First-principles data

HSE06 gives Ca2PdPtO6 in No. 149 an energy of mixing from CaPdO3 and CaPtO3 in the P6322 structure of -1.617 meV/atom.